First-principles data

| crystal | space group | case | theory | remark | result |
|---|---|---|---|---|---|
| Ru(0001)-(2×2) with 0.25 ML of O in hcp sites | - | C atom (in C8H13Pt; bonded to 3 H and Pt; one of 2 alike) of the adsorbed product of the step Pt(MeCp)Me3 → Pt(MeCp)Me2* + Me*, adsorbed at an areal density of 0.99/nm² | r²SCAN on r²SCAN+rVV10 geometries | the product may have lower forms | initial-state Bader charge of C (no core hole) -0.16 e; QTAIM charge of C in the presence of the core hole, including the hole's charge -1.08 e; ΔN_Bader of the adsorbate (core-hole state minus ground state, overestimates charge transfer) 0.61; range of initial-state C 1s core-level shifts among like atoms (max − min) 0.05 eV |
| 4H-SiC | - | F–O defect pair (F_i–O_i), 4H polytype, charge +1, on the C site with 4 Si at 1.88 to 1.90 Å, atom: C with 1 O at 1.40 Å, 1 F at 1.46 Å and 2 Si at 1.87 Å, 1.4 Å from the defect | r2SCAN | - | ground-state partial charge on carbon from Bader analysis -0.26 e; change in C Bader charge relative to the perfect crystal 2.47 e |
| (101) face of alpha-cristobalite SiO2 carrying 4.9 hydroxyls per square nanometre as single silanols | - | C atom (in a molecule with no bond to the surface; bonded to 2 H and 2 C; C-C 1.49 to 1.52 Å) of intact adsorbed butanal, adsorbed at an areal density of 0.61/nm² | r²SCAN on r²SCAN+rVV10 geometries | at best metastable, as a reacted form is lower | initial-state Bader charge of C (no core hole) 0.01 e; QTAIM charge of C in the presence of the core hole, including the hole's charge -1.11 e; ΔN_Bader of the adsorbate (core-hole state minus ground state, overestimates charge transfer) 0.06 |
| clean RuAl(110) surface | - | C atom (in C12H13Ru; bonded to H and 2 C, and to 2 Ru of the surface) of reacted (benzene)(1,3-cyclohexadiene)ruthenium (split into C12H13Ru (on Al and Ru) and H (on Ru)), adsorbed at an areal density of 1.00/nm² | r²SCAN on r²SCAN+rVV10 geometries | other products may be lower | initial-state Bader charge of C (no core hole) -0.24 e; QTAIM charge of C in the presence of the core hole, including the hole's charge -1.14 e; ΔN_Bader of the adsorbate (core-hole state minus ground state, overestimates charge transfer) 0.93 |
| F/AlN(0001) at θ = 0.75 F per surface Al | - | C atom (in C2H6Al; bonded to 3 H and Al, and to Al of the surface) of reacted AlMe2Cl (split into C2H6Al (on Al and F) and Cl (on Al)), adsorbed at an areal density of 1.00/nm² | r²SCAN on r²SCAN+rVV10 geometries | the slab has an unscreened polarization field; other products may be lower | initial-state Bader charge of C (no core hole) -1.18 e; QTAIM charge of C in the presence of the core hole, including the hole's charge -1.63 e; ΔN_Bader of the adsorbate (core-hole state minus ground state, overestimates charge transfer) 0.18 |
| gaseous N,N'-dimethyl-2,4-pentanediimine (enamine) (Hnacnac) | - | C atom (bonded to 3 H and N; C-N 1.44 Å), isolated molecule | r²SCAN on r²SCAN+rVV10 geometries | - | initial-state Bader charge of C (no core hole) 0.40 e; QTAIM charge of C in the presence of the core hole, including the hole's charge -0.74 e |
| clean (0001) face of Al2O3 in the alpha phase | - | C atom (bonded to 2 H, C and S) of intact adsorbed EtSH, adsorbed at an areal density of 0.73/nm² | r²SCAN on r²SCAN+rVV10 geometries | - | initial-state Bader charge of C (no core hole) -0.10 e; QTAIM charge of C in the presence of the core hole, including the hole's charge -1.08 e; ΔN_Bader of the adsorbate (core-hole state minus ground state, overestimates charge transfer) 0.11 |
| hydroxyl-covered monoclinic HfO2(-111) with OH densities of 2.3 nm⁻² (terminal) and 2.3 nm⁻² (bridging) | - | C atom (bonded to 3 H and Si; one of 6 alike) of intact adsorbed SiMe3(NHSiMe3), adsorbed at an areal density of 0.76/nm² | r²SCAN on r²SCAN+rVV10 geometries | - | initial-state Bader charge of C (no core hole) -0.70 e; QTAIM charge of C in the presence of the core hole, including the hole's charge -1.38 e; ΔN_Bader of the adsorbate (core-hole state minus ground state, overestimates charge transfer) 0.11; range of initial-state C 1s core-level shifts among like atoms (max − min) 0.32 eV |
| clean Si(100)-p(2×2) surface with asymmetric dimers | - | C atom (bonded to 3 F and C) of intact adsorbed CF3COOH, adsorbed at an areal density of 0.85/nm² | r²SCAN on r²SCAN+rVV10 geometries | at best metastable, as a reacted form is lower | initial-state Bader charge of C (no core hole) 1.85 e |
| bare Si0.5Ge0.5(100) slab with surface dimers buckled in a p(2 × 2) pattern | - | C atom (in C2H6N; bonded to 3 H and N; one of 2 alike) of reacted SiMe2(NMe2)2 (split into C4H12NSi (on Ge and Si) and C2H6N (on Si)), adsorbed at an areal density of 0.82/nm² | r²SCAN on r²SCAN+rVV10 geometries | one random arrangement of the alloy; other products may be lower | initial-state Bader charge of C (no core hole) 0.36 e; QTAIM charge of C in the presence of the core hole, including the hole's charge -0.79 e; ΔN_Bader of the adsorbate (core-hole state minus ground state, overestimates charge transfer) 0.15; range of initial-state C 1s core-level shifts among like atoms (max − min) 0.20 eV |
| clean NiAl(110) surface | - | C atom (bonded to 3 H and Al, and to Al of the surface) of intact adsorbed AlMe3, adsorbed at an areal density of 1.08/nm² | r²SCAN on r²SCAN+rVV10 geometries | - | initial-state Bader charge of C (no core hole) -0.92 e; QTAIM charge of C in the presence of the core hole, including the hole's charge -1.46 e; ΔN_Bader of the adsorbate (core-hole state minus ground state, overestimates charge transfer) 0.44 |
| NiSi(010) (clean surface, Pnma indexing, b = shortest axis) | - | C atom (bonded to 2 H, C and Ga; one of 2 alike) of intact adsorbed GaEt3, adsorbed at an areal density of 0.89/nm² | r²SCAN on r²SCAN+rVV10 geometries | the thin slab distorts; the surface is metastable, as it has a lower form; partly dissociated, with a bond stretched by over 18%; at best metastable, as a reacted form is lower | initial-state Bader charge of C (no core hole) -0.35 e; QTAIM charge of C in the presence of the core hole, including the hole's charge -1.14 e; ΔN_Bader of the adsorbate (core-hole state minus ground state, overestimates charge transfer) 0.52; range of initial-state C 1s core-level shifts among like atoms (max − min) 0.13 eV |
| beta-Si3N4 | P6_3/m | Al–C defect pair (Al_Si–C_Si), charge -1, atom: C with 4 N at 1.45 to 1.58 Å, part of the defect | r2SCAN | - | ground-state partial charge on carbon from Bader analysis 1.22 e |
| Ir(111), with a quarter layer of O in fcc hollows (2×2) | - | C atom (in C2H5; bonded to 2 H and C, and to O of the surface) of reacted GaEt3 (split into C2H5Ga (on Ir and O), C2H5 (on O) and C2H5 (on Ir)), coverage 0.98 per nm² | r²SCAN on r²SCAN+rVV10 geometries | other products may be lower | initial-state Bader charge of C (no core hole) 0.47 e; QTAIM charge of C in the presence of the core hole, including the hole's charge -0.58 e; ΔN_Bader of the adsorbate (core-hole state minus ground state, overestimates charge transfer) 0.92 |
| clean TiN(100) surface | - | C atom (bonded to 2 H and 2 C; one of 2 alike) of intact adsorbed trimethyl(pyrrolidino)silane, adsorbed at an areal density of 0.86/nm² | r²SCAN on r²SCAN+rVV10 geometries | the hole is probably overscreened in this small cell | QTAIM charge of C in the presence of the core hole, including the hole's charge -1.11 e; ΔN_Bader of the adsorbate (core-hole state minus ground state, overestimates charge transfer) 0.61 |
| Mo(110) (clean surface) | - | C atom (bonded to 3 H and N, and to Mo of the surface) of intact adsorbed Ta(NMe2)5, adsorbed at an areal density of 0.89/nm² | r²SCAN on r²SCAN+rVV10 geometries | partly dissociated, with a bond stretched by over 18%; at best metastable, as a reacted form is lower | initial-state Bader charge of C (no core hole) 0.22 e; QTAIM charge of C in the presence of the core hole, including the hole's charge -0.83 e; ΔN_Bader of the adsorbate (core-hole state minus ground state, overestimates charge transfer) 0.66 |